Crystal  Symmetry  Case  Theory  Theoretical band gap [eV]
monoclinic HfSeTe  P2/m  +1.2% uniaxial strain along [100]  PBE0  0.00